First-principles data

Within r2SCAN+rVV10, Na2TlBi [Fm-3m] is found to have a mass per unit volume of 7.01 g/cm³, an E_hull (compound itself excluded from the hull) of -28 meV atom⁻¹ and a cohesive energy Ec of 2.16 eV per atom.

Within r2SCAN+rVV10, YbBi2 [Cmcm] is found to have a mass per unit volume of 11.19 g/cm³, an E_hull (compound itself excluded from the hull) of -31 meV atom⁻¹, a cohesive energy Ec of 3.10 eV per atom and an electronic density of states at the Fermi level N(EF) of 0.53 per eV per atom.

TlSbSe2 [R-3m, rhombohedral] was studied in r2SCAN+rVV10, where its mass per unit volume equals 7.13 g/cm³, its cohesive energy Ec equals 3.02 eV per atom and its electronic density of states at the Fermi level N(EF) equals 0.002 per eV per atom.

K2NiS2 (potassium nickel sulfide) [Immm, orthorhombic] was studied in r2SCAN+rVV10, where its mass per unit volume equals 3.01 g/cm³, its E_hull (compound itself excluded from the hull) equals -13 meV atom⁻¹ and its cohesive energy Ec equals 3.62 eV per atom.

ThB2 [P6/mmm] was studied in r²SCAN, where its mass per unit volume equals 10.32 g/cm³, its E_hull (compound itself excluded from the hull) equals 60 meV atom⁻¹, its cohesive energy Ec equals 6.59 eV per atom and its electronic density of states at the Fermi level N(EF) equals 0.24 per eV per atom.

In2TeSe2 [R3m, rhombohedral] was studied in r2SCAN+rVV10, where its mass per unit volume equals 5.79 g/cm³, its E_hull (compound itself excluded from the hull) equals 16 meV atom⁻¹ and its cohesive energy Ec equals 3.21 eV per atom.

Within r²SCAN, OsBe4Si (osmium beryllium silicide) [P-6m2, hexagonal] is found to have a mass per unit volume of 7.60 g/cm³, a cohesive energy Ec of 4.91 eV per atom and an electronic density of states at the Fermi level N(EF) of 0.067 per eV per atom.

Within r2SCAN+rVV10, Rb2SnO3 (rubidium tin oxide) [Cmcm, orthorhombic] is found to have a mass per unit volume of 4.98 g/cm³, an E_hull (compound itself excluded from the hull) of -42 meV atom⁻¹ and a cohesive energy Ec of 4.10 eV per atom.

Within r²SCAN, intermetallic TiGaAl2 [I4/mmm, tetragonal] is found to have a mass per unit volume of 4.56 g/cm³, an E_hull (compound itself excluded from the hull) of -14 meV atom⁻¹, a cohesive energy Ec of 4.12 eV per atom and an electronic density of states at the Fermi level N(EF) of 0.36 per eV per atom.

Within r²SCAN, intermetallic Ti2ReGa [Fm-3m, cubic] is found to have a mass per unit volume of 9.61 g/cm³, an E_hull (compound itself excluded from the hull) of 94 meV atom⁻¹, a cohesive energy Ec of 5.42 eV per atom and an electronic density of states at the Fermi level N(EF) of 0.31 per eV per atom.

BaGa12O19 (barium gallium oxide) [P63mc, hexagonal] was studied in r²SCAN, where its mass per unit volume equals 6.32 g/cm³, its E_hull (compound itself excluded from the hull) equals 0 meV atom⁻¹ and its cohesive energy Ec equals 4.99 eV per atom.

Within r²SCAN, intermetallic ScCuSn [P63mc, hexagonal] is found to have a mass per unit volume of 6.59 g/cm³, an E_hull (compound itself excluded from the hull) of 18 meV atom⁻¹, a cohesive energy Ec of 4.30 eV per atom and an electronic density of states at the Fermi level N(EF) of 0.15 per eV per atom.